First-principles data

We ran HISS on Br on O's site in monoclinic HfO2 (P21/c) (on the O site with 3 Hf neighbours at a mean 2.08 Å, net spin 1 μB at charge 0 and 0 μB at charge -1) (remark: such barriers missed their lab check, and real ones can be far lower) and found that its electron capture barrier E<sub>b</sub> (classical, CCD, initial charge state q = 0) is 0.06 eV and its Marcus-theory energy barrier to electron capture, initial charge 0 is 0.07 eV.